[r2SCAN meta-GGA] Mg6CoIn2 (space group P-62m): electric field gradient Vzz at Co = 5.53 ×10²¹ V/m², EFG asymmetry parameter η at the Co site = 0.09, magnitude of e²qQ/h at the Co site = 56.2 MHz, highest-frequency Co NQR line = 12.0 MHz, electric field gradient Vzz at In = 11.0 ×10²¹ V/m², EFG asymmetry parameter η at the In site = 0.02
[r2SCAN meta-GGA] AgNi2S3 (space group P-3m1): ε″ (interband, 3 eV) = 9.9, ε″ (interband, 5 eV) = 4.4
[r2SCAN+rVV10] C19H11BrN2O3 (space group P-1): formation enthalpy = -0.1 eV/atom
[r2SCAN meta-GGA] Ba3Au3Al (space group C2/m): PDOS(EF) of barium 5d orbitals per eV per atom of Ba = 0.80, PDOS(EF) of gold 5d orbitals per eV per atom of Au = 0.056, PDOS(EF) of aluminum 3p orbitals per eV per atom of Al = 0.67
[r2SCAN+rVV10 shifted to the HSE06 gap] Zn3AsICl2 (space group Pm): refractive index in the long-wavelength limit = 2.18, optical permittivity ε_opt = 4.77, index of refraction at 589 nm = 2.31, long-wavelength birefringence = 0.120, Δn at 589 nm = 0.178, direct absorption onset at α = 1 μm⁻¹ = 2.62 eV
[r2SCAN meta-GGA] BaTm2NiO5 (space group Immm): molecular-field ordering temperature without the contribution of the 4f moments = 281 K, θCW without 4f moments = -266 K, spin wave (SW) bandwidth WSW = 80 meV, spin-wave velocity along the fastest direction = 45 km s⁻¹
[r2SCAN + spin-orbit coupling] Ni2IrPd (space group Pmmm): magnetocrystalline anisotropy constant = 4.58 MJ/m³, MAE = 0.72 meV per magnetic atom
[r2SCAN+U] CsAgNiF5 (space group Imma): fluorine 2p occupation number per atom = 5.7, VBM-referenced center of mass of the occupied F 2p partial DOS = -3.13 eV
[r2SCAN meta-GGA] K2ReF6 (space group P-3m1): theoretical smallest direct gap = 2.67 eV, theoretical Eg (with SOC) = 2.31 eV
[r2SCAN meta-GGA] HfZrAg3 (space group P4/nmm): rigidity modulus = 48.7 GPa, Young modulus = 129 GPa, Poisson's ratio = 0.33, ρ_calc = 10.3 g cm⁻³, bulk modulus = 124 GPa, elastic anisotropy (universal index) = 2.1
[r2SCAN meta-GGA] Ni5Zn2Si (space group I4/mmm): average volume per atom = 11 Å³ per atom
[r2SCAN+U] LiInVCl6 (space group P-31c): formation enthalpy = -1.6 eV/atom
[r2SCAN meta-GGA] Li8AmO6 (space group R-3): saturation magnetization = 0.41 T
[r2SCAN+rVV10] BaSrAg2As2 (space group P-3m1): avg. Bader vol. (Ba) = 26.8 Å^3, avg. Bader vol. (Sr) = 19.0 Å^3, avg. Bader vol. (Ag) = 23.8 Å^3, avg. Bader vol. (As) = 30.7 Å^3
[r2SCAN meta-GGA] Rb3MoN3 (space group Cmcm): electron effective mass along [001] = 0.23 m_e, electron effective mass along [010] = 2.5 m_e, effective mass of electrons along the crystallographic a axis = 2.5 m_e
[r2SCAN meta-GGA] GdScSi (space group I4/mmm): (ρλ)_max (worst transport axis) = 66.6 ×10⁻¹⁶ Ω m², transport spin polarization Pt = 60 %
[r2SCAN meta-GGA] YInSn2 (space group P4/mmm): DOS at the Fermi level (SOC included) = 0.43 per eV per atom
[r2SCAN meta-GGA] Zr6Zn2In (space group Immm): formation enthalpy = -0.2 eV/atom
[r2SCAN+U] Rb2Mn(SO4)2·6H2O (space group P21/c): ΔE to next VB (same spin) = 0.00 eV, depth of the opposite-spin valence-band top below the VBM = 1.48 eV
[r2SCAN meta-GGA] SrMgAu2 (space group Pnma): avg. Bader vol. (Sr) = 19.8 Å^3, avg. Bader vol. (Mg) = 7.2 Å^3, avg. Bader vol. (Au) = 35.7 Å^3
[r2SCAN meta-GGA] Ti4ZnC2 (space group Cmcm): unscreened Drude ħω_p = 3.13 eV, lowest of the three principal unscreened plasma energies = 2.31 eV, lowest plasmon excitation energy = 16.31 eV, total solar absorptance of an opaque surface = 50 %, visible transmittance T_vis at a film thickness of 10 nm = 29 %, bandwidth of hyperbolic dispersion = 0.00 eV
[r2SCAN+rVV10] C10H19Br2N3 (space group P21): m*_DOS (electrons) = 6.4 m_e, effective density of states in the conduction band at 300 K = 4.1e+20 per cm³, gap to the next-higher conduction band = 0.00 eV, effective mass of holes = 21 m_e, valence-band density-of-states effective mass = 18 m_e, NV (300 K) = 1.9e+21 per cm³
[r2SCAN meta-GGA] PtIn (space group P63/mmc): absorption cross section per unit volume of a small sphere in water from 400 to 700 nm = 18 μm²/μm³, absorption cross section per unit volume of a small sphere in water from 700 to 1350 nm = 7.0 μm²/μm³
[r2SCAN+rVV10] K2ThBr8 (space group C2/m): electron effective mass at 11° from the a axis = 6.8 m_e, me* at 11° from the ab-plane normal = 27 m_e
[r2SCAN meta-GGA] BiMgO2F (space group P4mm): mh (∥ ab) = 1.3 m_e, c-axis hole effective mass = 6.1 m_e
[r2SCAN+U+rVV10] CaMn3Br8 (space group R-3m): ⟨q_Bader⟩(Ca) = 1.54 e, ⟨q_Bader⟩(Mn) = 1.35 e, ⟨q_Bader⟩(Br) = -0.70 e
[r2SCAN+rVV10] CaInBi2 (space group P4/mmm): elastic stiffness C11 = 60.8 GPa, elastic stiffness C12 = 43.7 GPa, elastic stiffness C13 = 37.9 GPa, elastic stiffness C33 = 55.2 GPa, elastic stiffness C44 = 16.4 GPa, elastic stiffness C66 = 18.1 GPa
[r2SCAN meta-GGA] TbTmMgS4 (space group Imma): splitting of the top two valence bands = 0.00 eV
[r2SCAN + spin-orbit coupling] Sr3P4 (space group Fdd2): valence-band spin splitting = 0.00 meV, conduction band spin-splitting energy = 0.00 meV
[r2SCAN+rVV10] TlGa5I6 (space group C2/m): iodine 5p occupation number per atom = 5.1, VBM-referenced center of mass of the occupied I 5p partial DOS = -2.70 eV
[r2SCAN meta-GGA] MgPd2Sb (space group P4/mmm): average volume per atom = 17 Å³ per atom
[r2SCAN meta-GGA] TaVCo (space group Imma): formation enthalpy = -0.2 eV/atom